Formula	Symmetry	Case	Functional	Remark	Calculated bandgap energy [eV]
Pb6Sn2Se3Te5	Amm2, no. 38	+1% isotropic strain within the (001) plane	HSE06	doubtful: the step to a band edge, which was taken from another method's bands, may not hold here	0.00
GeSi3O8	C2, no. 5	-	r2SCAN	-	5.27
InAlAsP	Pmm2, no. 25	in the unit cell of InGaAsP	PBEsol	-	1.03
C11b Hf2Cu	-	-0.8% isotropic strain within the (001) plane	LDA+SOC	-	0.00
ZnSnS2	R3m	-	optB86b-vdW+U	-	0.92
TiNbCSi	R3m, no. 160	-	r2SCAN	-	0.00
Cs2LiSbI6	Fm-3m, no. 225	ε_biax = +1.5% in the (001) plane, all other strains zero	r2SCAN	-	1.99
Cd5S2SeTe2	I-4m2	+1.2% uniaxial strain along [001]	AM05	-	0.53